{"compound": "Hf2Ir5Ga", "space_group": "Pbam, no. 55", "method": "DFT-r2SCAN", "R at λ = 450 nm [%]": 53, "R at λ = 550 nm [%]": 51, "R at λ = 633 nm [%]": 48, "R at λ = 650 nm [%]": 48}
{"compound": "SrMg2Sn2", "space_group": "P21/m", "method": "DFT-r2SCAN", "R at λ = 450 nm [%]": 57, "R at λ = 550 nm [%]": 51, "R at λ = 633 nm [%]": 46, "R at λ = 650 nm [%]": 46}
{"compound": "NdZn11", "space_group": "I41/amd", "method": "DFT-r2SCAN", "R at λ = 450 nm [%]": 71, "R at λ = 550 nm [%]": 68, "R at λ = 633 nm [%]": 65, "R at λ = 650 nm [%]": 64}
{"compound": "Y6InSi2Se3", "space_group": "C2/m, no. 12", "method": "r²SCAN+rVV10", "R at λ = 450 nm [%]": 33, "R at λ = 550 nm [%]": 37, "R at λ = 633 nm [%]": 40, "R at λ = 650 nm [%]": 40}